Simulation summary

amorphous InGaZnO4 of low density (4.75 g/cm³), O atom (bonded to 2 In and 1 Zn; 3.11 Å from the defect) at an O vacancy (charge 0; the missing O was bonded to 2 In and 1 Ga; nearest metals In at 1.7 Å, Ga at 1.7 Å, In at 1.8 Å, Zn at 3.4 Å and In at 3.8 Å) / r2SCAN (remark: not checked against measurements; a learned potential made the glass; with the core hole its sign may differ) / initial-state O 1s core-level binding energy shift relative to the O average in the defect-free film -0.26 eV / O 1s binding energy shift in the initial-state approximation, relative to the same atom without the defect 0.03 eV